DFT results

* melt-quenched amorphous InGaZnO$_{4}$ (quench rate 3 K/ps), In atom (bonded to 6 O; to 5 O without the defect; 2.69 Å from the defect) at interstitial H (charge +1; as a hydroxyl; nearest metals Zn at 2.4 Å, In at 2.7 Å, Zn at 2.9 Å, Ga at 3.0 Å and Zn at 3.0 Å): r²SCAN (remark: not checked against measurements; a learned potential made the glass; includes a lasting rearrangement of the glass; without the cell's charged background, about 0.2 eV higher per unit of positive charge; with the core hole its sign may differ) initial-state In 1s core-level binding energy shift relative to the In average in the defect-free film 0.34 eV, ΔE$_{B}$(In 1s, initial state) with respect to the same site in the defect-free cell 0.15 eV
* amorphous In-Ga oxide (In:Ga = 1:1), In atom (neighbours O at 2.12, 2.13, 2.15, 2.22 and 2.26 Å; H at 1.83 Å; nearest metal Ga at 3.06 Å; 1.83 Å from the defect) at interstitial H (charge -1; as H on metal; nearest metals In at 1.8 Å, Ga at 2.3 Å, Ga at 2.9 Å, In at 3.0 Å and Ga at 3.2 Å): r²SCAN (remark: not checked against measurements; a learned potential made the glass; usually not the lowest form at this charge; without the cell's charged background, about 0.2 eV higher per unit of positive charge; with the core hole its sign may differ) initial-state In 1s core-level binding energy shift relative to the In average in the defect-free film -0.72 eV, ΔE$_{B}$(In 1s, initial state) with respect to the same site in the defect-free cell -0.72 eV
* amorphous In-Ga-Zn oxide (In:Ga:Zn = 4:1:1), In atom (bonded to 5 O; 3.44 Å from the defect) at an O vacancy holding one H (charge -1; as H on metal; the missing O was bonded to 2 In and 1 Ga; nearest metals In at 1.7 Å, In at 1.8 Å, In at 2.1 Å, In at 3.0 Å and In at 3.6 Å): r²SCAN (remark: not checked against measurements; a learned potential made the glass; it may ionize in a larger cell; metals trap two of the electrons, and in HSE06 such forms are almost never as stable as charge +1; without the cell's charged background, about 0.2 eV higher per unit of positive charge; with the core hole its sign may differ) initial-state In 1s core-level binding energy shift relative to the In average in the defect-free film -0.02 eV, ΔE$_{B}$(In 1s, initial state) with respect to the same site in the defect-free cell -0.15 eV
* amorphous InGaZnO_x (In/Ga/Zn molar ratio 2/1/2), In atom (bonded to 6 O; 3.94 Å from the defect) at an O vacancy holding one H (charge +1; as H on metal; the missing O was bonded to 2 Ga and 1 Zn; nearest metals Ga at 1.8 Å, Zn at 2.1 Å, Ga at 2.3 Å, Zn at 2.9 Å and In at 3.2 Å): r²SCAN (remark: not checked against measurements; a learned potential made the glass; without the cell's charged background, about 0.2 eV higher per unit of positive charge; with the core hole its sign may differ) initial-state In 1s core-level binding energy shift relative to the In average in the defect-free film -0.25 eV, ΔE$_{B}$(In 1s, initial state) with respect to the same site in the defect-free cell -0.09 eV